| formula | space group | functional | net moment [μB/atom] |
|---|---|---|---|
| Mg₂CuZn₃ | R3̄m, no. 166 | r²SCAN | 0.00 |